Calculated properties

| Formula | Symmetry | System | Method | Remark | Result |
|---|---|---|---|---|---|
| tetragonal Ni8Ge | I4/mmm | (100)-oriented surface, half a plane of Ni2Ge termination above 3 Ni | r²SCAN | - | tensile surface stress averaged over directions 2.4 N/m |
| monoclinic lanthanum oxyorthosilicate | - | O_i center | DD-RSH-CAM | - | transition level above valence band (+2/+1) 1.46 eV; transition level below conduction band (+2/+1) 6.25 eV; transition level above valence band (+1/0) 2.08 eV; transition level below conduction band (+1/0) 5.63 eV; transition level above valence band (0/-2) 4.23 eV; transition level below conduction band (0/-2) 3.48 eV |
| orthorhombic KNb3O8 (potassium triniobate) | Cmcm | Nd_K center, growth conditions most conducive to defect formation | r²SCAN with HSE06 band edges | further charges may be stable | formation energy with Fermi level in mid gap -2.38 eV |
| orthorhombic LiCaSb | Pnma | (100)-oriented surface, Ca termination above Li, from the bulk band edges | r²SCAN | - | ionization potential 2.0 eV |
| Sr2CaBN3 | P4/mmm | O on N's site, site 1a at 0 0 0 | r²SCAN with HSE06 band edges | further charges may be stable | transition level above valence band (+1/0) 1.70 eV; transition level below conduction band (+1/0) 0.00 eV |
| C7H9BrCuN | C2/c | (111) surface, ending in H (out of CH2) over half a plane of H, HBr (out of H2Br), half a plane of C2H2, H (out of H2Br), half a plane of H, CH, 2 H, CH (out of CH2), C, 2 C, CuC, 3 H, C, N and CuCH2Br | r²SCAN+rVV10 | - | outer atoms move out from slab middle (H) 0.08 Å |
| Ba2Y0.75Tm0.25RuO6 | Fm-3m | random solid solution | r²SCAN | - | mean sizes of spin moments in atomic spheres without 4f moments (Ru) 1.56 μB; mean sizes of spin moments in atomic spheres without 4f moments (O) 0.11 μB |
| wurtzstannite Cu2MnGeS4 | - | (110)-oriented surface, MnS termination above CuS, from the bulk band edges | r²SCAN | - | electron affinity 4.0 eV |
| monoclinic Ga4SiO8 | C2/m | O_i center, growth conditions most conducive to defect formation | r²SCAN with HSE06 band edges | - | formation energy with Fermi level in mid gap 2.96 eV |
| γ-tellurium dioxide | - | Nb_Te center | r²SCAN with HSE06 band edges | further charges may be stable | transition level above valence band (+1/-1) 2.49 eV; transition level below conduction band (+1/-1) 1.76 eV |
| Gd2CoGe2 | C2/m | (001) surface, ending in Gd over Ge | r²SCAN | - | moment within spheres of topmost atoms (Gd) 7.11 μB; moment within spheres of topmost atoms (Co) 1.43 μB |
| triclinic Na3CoO3 | P-1 | (100)-oriented surface, Na termination above Na and 2 O | r²SCAN+U | - | tensile surface stress averaged over directions -0.1 N/m |
| In2TeO6 | P321 | F on O's site, site 6g at 0.13 0.59 0.27 | r²SCAN with HSE06 band edges | further charges may be stable | unpaired electrons (charge +1) 0.00; unpaired electrons (charge 0) 1 |
| orthorhombic tungsten diphosphide | - | (100)-oriented surface, half a plane of WP2 termination above WP2 | r²SCAN | - | tensile surface stress averaged over directions 1.8 N/m |
| Ti6Pt7Al16 | Fm-3m | (110) surface, ending in Ti2Al2 over 2 Al and, on the other side, ending in Ti2Pt3Al8 over Ti2Al2 | r²SCAN | - | mean surface energy 1.72 J/m²; mean tensile surface stress averaged over directions 2.9 N/m |
| monoclinic yttrium oxide | C2/m | S_O center, Wyckoff position 2a (0, 0, 0) | DD-RSH-CAM | further charges may be stable | transition level above valence band (+4/0) 1.94 eV; transition level below conduction band (+4/0) 4.98 eV; transition level above valence band (0/-1) 6.29 eV; transition level below conduction band (0/-1) 0.63 eV; transition level above valence band (-1/-2) 6.38 eV; transition level below conduction band (-1/-2) 0.54 eV |